[hybrid DFT (HSE06)] Mg4PdBi (No. 15), (001) face, 10.5 Å thick film: N(E) within ~0.2 eV of EF = 0.242 states/eV per atom
[r²SCAN+D4] Sb4STe5 (No. 8), 2D sheet, 2 ML: cleaving energy = 0.25 J/m2
[SOGGA] Cu5Al, (10-10)-oriented film, thickness ≈ 8 Å, indexed as {11-20} in the underlying hexagonal cell, Ru substituted for the outermost Cu: vacuum work function = 4.83 eV
[DFT-PBEsol] CoAl11 (P-3m1), Ni substituting for Co, 1 in 4 (remark: doubtful): total magnetic moment per cell = 0.880 μ_B, highest spin magnetic moment among all atomic sites = 0.370 μ_B